DFT results

monoclinic HfO2, point defect Pd(Hf), charge +1, spin 1/2, about C1 symmetry, nucleus: Hf with 7 O at 2.04 to 2.26 Å, 4.73 Å from the atom with the most spin
functional: PBEsol on HSE06 geometries
net unpaired spin inside the atomic Voronoi polyhedron: 0.000 electrons